First-principles data

compound & system & theory & remark & result \\
\hline
a single Fe adatom at a close-packed step of Rh(100) & - & r2SCAN+rVV10 & the program warned about an electronic state; the slab's magnetism may be an artefact & ΔE(terrace → step foot) -0.322 eV \\
PF3-precovered Ir(111) (2.9 PF3 per nm²) with adsorbed CH2CH2OH & 1.03 nm² surface supercell & optB88-vdW//rev-vdW-DF2 & the same calculation in rev-vdW-DF2 missed its lab check on clean surfaces & formation energy E_f with respect to gaseous CH4, H2O and H2 1.07 eV; coverage-induced change in adsorption energy from the clean surface (positive if weaker) -0.06 eV \\
dmap dissociation from adsorbed AlH2(dmap) on Al-terminated NiAl(100) & dmap: 1-dimethylamino-2-propoxide & rev-vdW-DF2 & this method missed its lab check; only an estimate, as no saddle converged & barrier height from the adsorbed reactant to the transition state 1.67 eV; transition-state energy referenced to the vapour-phase reactant -1.59 eV \\
GaN(0001):OH/H2O (3:1 over the surface Ga atoms) & reaction O-H* + Si2Cl6 → O-Si(SiCl3)Cl2* + HCl (first ligand exchange; SiCl3 = trichlorosilyl), surface cell area 1.05 nm² & rev-vdW-DF2//r2SCAN+rVV10 & not checked against measurements; the polar slab has an unscreened field & reaction energy from separated reactants to separated products -0.48 eV \\
the reaction CH3C(CH2)O* → CH2C(CH2)O* + H* on Pt(111) & - & RPBE//rev-vdW-DF2 & - & barrier height from the adsorbed reactant to the transition state 1.09 eV \\
bilayer of GaSe-type GaInS2 (S-In-Ga-S from the bottom) on SnSe2 in AbC BaaB stacking & stacking listed bottom to top, anions in uppercase, layers strained to a common in-plane lattice constant & HSE06 on r2SCAN+rVV10 geometries & not checked against measurements & theoretical electronic band gap 1.37 eV \\
Hf-doped Zn2SnO4 (P4122), 12.5% Hf_Zn, 3.1×10²¹ cm⁻³ & r2SCAN cell dimensions of the dopant-free crystal, periodic neutral dopants on 6-coordinate sites with O ligands, local point group 1, spin-orbit effects excluded & TASK on r2SCAN geometries & not checked against measurements; another form is close in energy, and other methods may prefer it & center of gravity of the hafnium d level in the conduction band referenced to the valence band maximum 6.31 eV; Hf d-band minimum in the conduction band (relative to E_V) 5.31 eV; maximum energy of the Hf d band within the conduction band (VBM = 0) 7.43 eV; degree of filling of the Hf d-derived band lying in the conduction band 0.0 %; dopant (Hf) contribution to the Hf d level within the conduction band (CB) 44 % \\
layered hexagonal AlN co-doped with 8.33 cat% B and 8.33 cat% La, held flat & zero external stress, random alloy modelled by one Al40B4La4N48 SQS & HSE06 on r2SCAN+rVV10 geometries & this method missed its lab check & theoretical electronic band gap (counting any defect levels) 3.26 eV \\
ligand exchange between [Sb(OH)6]⁻ and C2H5NO2 yielding [Sb(C2H4NO2)(OH)5]⁻ and H2O in aqueous solution & ligand, in any protonation state: glycinate & ωB97M-V/C-PCM//B3LYP-D4 with no outer waters & not checked against measurements, and ωB97M-V/SMD's mean absolute error on binding constants is 9.3 log units & log K value for the reaction at 25 °C -0.2 \\
Si–O bond cleavage in SiF3-OGa(OH)2(H2O) (gallium silicate cluster model) by HF with H3O⁺ in aqueous solution & extra explicit H2O: 3, etchant: 1 mol/L, preassociated, mechanism: associative & ωB97M-V/C-PCM//B3LYP-D4 & this method missed its lab check; includes the metal's uptake of water; the metal may hold too few waters; forms with a further bridge, which can be much lower, were left out & ΔG_RC relative to isolated reactants (T = 25 °C) -56.1 kJ/mol; G_rel of the 1st TS (forming Si–F bond, 25 °C, zero at separated reactants) -38.2 kJ/mol; ΔG(INT1, adduct) at 25 °C relative to separated reactants -56.4 kJ/mol; ΔG(TS2, 2 H transfers) vs. separated reactants at 25 °C -32.9 kJ/mol; G(INT2, adduct) − G(separated reactants) at 25 °C -47.3 kJ/mol; free energy of the third transition state (Si–O bond forming, hydrogen transfer) with respect to the isolated reactants at 25 °C -32.0 kJ/mol \\
amorphous In-Ga-Zn oxide (In:Ga:Zn = 1:1:2) & O atom (bonded to 1 Ga and 2 Zn; 3.30 Å from the defect) at an O vacancy with one H 3.4 Å away (charge -1; as H on metal; the missing O was bonded to 1 Ga and 3 Zn; the metals nearest to the vacant site are Zn at 1.5 Å, Ga at 1.6 Å, Zn at 2.8 Å, Zn at 3.3 Å and Zn at 3.4 Å) & r2SCAN meta-GGA & such values missed their lab check; a learned potential made the glass; metals trap two of the electrons, and in HSE06 such forms are almost never as stable as charge +1 & oxygen-17 quadrupolar coupling C_Q 5.14 MHz; electric field gradient asymmetry parameter 0.37 \\
polar orthorhombic (Pca21) ZrO2 with Al on 12.5% of the cation sites and compensating vacancies on 3.12% of the O sites & clamped to the polar phase's (001) plane at 0% biaxial strain, in its own lowest orientation, one quasi-random Zr28Al4O62 cell & DFT-LDA & not checked against measurements; the best-oriented polar phase is strongly distorted & total energy referenced to the monoclinic film 21.7 meV per formula unit \\
α-BeO & He interstitial defect, ground-state configuration along the migration path & HSE06 hybrid DFT & not checked against measurements & relaxation volume in charge state 0 4.3 Å^3 \\
near-interfacial O_i defect in an a-Al2O3/a-InGa3Zn2O8 stack & depth 2.2 Å in a-InGa3Zn2O8 from interface 1, q = +2: 1 Al, 1 In and 1 Zn neighbours, q = -2: 2 Al, 1 Ga and 1 Zn neighbours & HSE06 hybrid DFT & one site in one model; the glass itself may hold the carrier; includes a wider rearrangement of the stack; the defect moves or rebonds away from this site; not converged with the cell's size; its depth differs with its charge; this method missed its lab check; includes rebonding & mass-weighted atomic displacement on charge capture or emission, ΔQ (0/-2) 28.5 amu^½ Å \\
wet-etch step in which H3PO4 in water breaks the Ge-O bond of Ge(OH)3-OSiH3 (cluster model of the oxide formed on SiGe) & 6 additional explicit H₂O, etchant at 1 mol L⁻¹, associative reaction path & PBE0-D3(BJ)/SMD//B3LYP-D4 & this method missed its lab check & ΔG_RC relative to isolated reactants (T = 25 °C) 17.1 kJ/mol; G_rel of the 1st TS (forming Ge–O bond, 25 °C, zero at separated reactants) 45.7 kJ/mol; ΔG(INT1, adduct) at 25 °C relative to separated reactants 28.0 kJ/mol; relative Gibbs energy of TS2 (hydrogen transfer, 25 °C, separated reactants as zero) 40.6 kJ/mol; G(INT2, adduct) − G(separated reactants) at 25 °C 39.9 kJ/mol; free energy of the third transition state (Ge-O bond breaking) with respect to the isolated reactants at 25 °C 50.1 kJ/mol \\
amorphous In-Ga oxide (In:Ga = 3:1) & O atom (bonded to 4 In; 3.48 Å from the defect) at interstitial H (charge +1; as a hydroxyl; nearest metals Ga at 2.2 Å, In at 2.6 Å, In at 3.0 Å, Ga at 3.1 Å and In at 3.2 Å) & HSE06 on r2SCAN geometries & such values missed their lab check; a learned potential made the glass & oxygen-17 quadrupolar coupling C_Q -2.20 MHz \\
Si vacancy near the Si3N4/Si(111) interface & 1.7 Å on the Si side of interface 1, site bonded to 4 Si atoms & HSE06 hybrid DFT & one site in one model; one charge is only metastable; the defect moves or rebonds away from this site; this method missed its lab check & thermodynamic transition level ε(0/-2) relative to the Si valence band maximum 1.72 eV; trap level depth E_c − E_t for the 0/-2 transition, relative to E_c of silicon -0.60 eV; E(0/-2) − E_V, with E_V of amorphous Si3N4 3.20 eV; E_CBM(a-Si3N4) − ε(0/-2) 1.24 eV \\
shorted metal-ferroelectric-metal structure of Pca2_1 Hf0.5Zr0.5O2(001) with Ti-terminated TiN(111) as top and bottom electrodes & 8 cation planes thick, ordered alloy, rock-salt TiN strained to fit the film, abrupt single-domain model, polarization counted from cubic fluorite, with 1/2 H added for each outermost cation at its top interface, polarized toward the top interface, at the interface that the polarization points away from & r2SCAN+rVV10 & not checked against measurements & areal density of contacts between hafnium in the film and titanium in the electrode 13.9 per nm²; smallest interatomic separation between film-side Hf and electrode-side Ti 2.95 Å; average Hf(film)–Ti(electrode) bond length 3.47 Å \\
indium zinc oxide (amorphous, 2 In per 1 Zn) & Zn atom (bonded to 4 O; 2.50 Å from the defect) at interstitial H (charge +1; as a hydroxyl; nearest metals Zn at 2.5 Å, In at 2.6 Å, In at 2.7 Å, In at 3.1 Å and Zn at 3.1 Å) & LAK on r2SCAN geometries & such values missed their lab check; a learned potential made the glass; includes a lasting rearrangement of the glass & ⁶⁷Zn C_Q 23.4 MHz \\
isolated slab with 3 metal-atom layers built from bulk P21/c HfO2 in the (111) orientation & 4 O replaced by 2 F apiece on each surface per 49 Å² cell & r2SCAN+rVV10 & not checked against measurements & surface relaxation of the metal-layer spacing d_1,2 compared with the bulk crystal (first layer outermost, mean of both surfaces) 2.9 % \\
O vacancy in the interfacial region of orthorhombic HfO2(100) on amorphous SiO2 & in orthorhombic HfO2, 0.7 Å from interface 1 & HISS & one site in one model; the same calculation in HSE06 missed its lab check & (0/-1) charge transition level above the VBM of orthorhombic HfO2 6.48 eV; (-1/-2) charge transition level above the VBM of orthorhombic HfO2 6.63 eV \\
4H-CSi & substitutional As on the Si site next to substitutional Cl on the C site, 4H polytype, charge +1, spin 1/2, on the hexagonal site of C and the hexagonal site of Si, about Cs symmetry, nucleus: C with 4 Si at 1.86 to 1.89 Å, 4.39 Å from the atom with the most spin, mean of 2 alike & DD-PBE0 on HSE06 geometries & - & isotropic ¹³C hyperfine coupling constant 24.2 MHz; b(¹³C) (where A∥ = a + 2b) 1.02 MHz; spin density integrated over the atom's Voronoi cell 0.013 electrons \\
saddle point for the gas-phase TaH3Cl2 + SiH4 → TaH4Cl + SiH3Cl ligand-exchange reaction & singlet PES & ωB97X-D3(BJ) & - & incipient Si–Cl bond distance 2.37 Å; Mayer's bond order for the nascent silicon-chlorine bond 0.64 \\
HfO2 (polar orthorhombic, No. 29) doped with Al on 3.12% of cation sites and H on 1.56% of anion sites & zero external stress, random alloy modelled by one Hf31AlO63H SQS & HSE06 hybrid DFT & - & mean static dielectric constant at fixed strain 20.9; ε_11^S (static, a = long axis) 18.3; static dielectric constant along b at fixed strain 22.7; static dielectric constant parallel to the polarization axis c at constant strain 21.8 \\